First-principles data

zinc(II) selenide (space group F-43m, #216), screw-oriented perfect dislocation, Burgers vector 1/2⟨110⟩, line along ⟨110⟩, lowest core structure found, dipole array with cores 20 Å apart by dielectric-dependent r2SCAN hybrid on r2SCAN geometries (remark: the same calculation in HSE06 missed its lab check) -> highest occupied level relative to the bulk VBM (bulk band gap 2.83 eV) 0.13 eV, lowest unoccupied level relative to the bulk VBM (bulk band gap 2.83 eV) 2.71 eV
germanium (space group Fd-3m, #227), Shockley partial with its Burgers vector at 90° to the dislocation line, Burgers vector 1/6⟨112⟩, line along ⟨110⟩, glide plane (111), core structure: glide set, with the double-period reconstruction, dipole array with cores 20 Å apart by DFT (r2SCAN) (remark: the same calculation in HSE06 missed its lab check) -> highest occupied level relative to the bulk VBM (bulk band gap 0.34 eV) 0.02 eV, lowest unoccupied level relative to the bulk VBM (bulk band gap 0.34 eV) 0.24 eV